{"formula": "chalcopyrite LiGaTe2", "sg": "I-42d", "case": "at 2 GPa", "xc": "PET-OMAD-S (machine-learned potential)", "cell volume per atom [Å³ per atom]": 27.6}